First-principles data

Crystal & Case & Functional & Remark & Local density of states at the Fermi energy in cation plane 7 [per eV per cation] & Local density of states at the Fermi energy in cation plane 8 [per eV per cation] \\
\hline
short-circuited W(110)/Hf0.5Zr0.5O2(001)/W(110) capacitor with a polar Pca2_1 film & 8 cation planes thick, ordered alloy, bcc W strained to fit the film, abrupt single-domain model, polarization counted from cubic fluorite, with Sc in place of all the outermost cations and 1/2 O removed for each outermost cation at its top interface, polarized toward the top interface, planes counted from the interface that the polarization points away from & r2SCAN+rVV10 & not checked against measurements; the film became distorted at an interface & 0.014 & 0.17 \\
short-circuited ZrB2/wz-Zn0.67Mg0.33O/ZrB2 heterostructure (B-terminated electrodes, all layers (0001)-oriented) & 8 cation planes, zigzag-chain ordered alloy of the minority cation, AlB2-type ZrB2 clamped to the film's in-plane lattice parameter, abrupt single-domain supercell, planes numbered from the interface facing the tail of P & r2SCAN+rVV10 & not checked against measurements & 0.0020 & 0.031 \\
short-circuited TiB2/wz-Zn0.67Mg0.33O/TiB2 heterostructure (Ti-terminated electrodes, all layers (0001)-oriented) & 8 cation planes thick, ordered alloy with zigzag chains of the rarer cation, AlB2-type TiB2 strained to fit the film, single domain, planes counted from the interface that the polarization points away from & r2SCAN+rVV10 & not checked against measurements; the electrode is strained by up to 7.3%; an interface reacted & 0.034 & 0.089 \\
a shorted capacitor of polar (Pca21) HfO2 (001) between Ti-ended TiB2(0001) electrodes & 8 cation planes thick, AlB2-type TiB2 strained to fit the film, abrupt single-domain model, polarization counted from cubic fluorite, planes counted from the interface that the polarization points away from & r2SCAN+rVV10 & not checked against measurements & 0.066 & 0.29 \\